[r²SCAN on HSE06 geometries] monoclinic HfO2 (P21/c), Hg on Hf's site, charge -3, spin 1/2, about C1 symmetry, nucleus: O with 3 Hf at 2.03 to 2.15 Å, 2.55 Å from the atom with the most spin (remark: this charge is never the stable one; in a test radical the isotropic part was over 25% off the all-electron value): ¹⁷O Fermi contact term = -65.1 MHz, anisotropic part b of the ¹⁷O hyperfine interaction (A∥ = a_iso + 2b) = -4.86 MHz